Calculated properties

LuNb6Cl18 (R-3), (10-11) surface, ending in Cl over Lu, from the bulk band edges
functional: r²SCAN+rVV10
electron affinity (EA): 5.4 eV

r-boron monosulfide, P at the S position (P_S)
functional: r²SCAN+rVV10 with HSE06 band edges
spectral width of the emission at room temperature (e⁻ capture, initial q = 0): 0.31 eV